Y6CN2S3 in C2/m was studied in r2SCAN, where its resistivity times mean free path along worst axis equals 25.7 ×10⁻¹⁶ Ω m².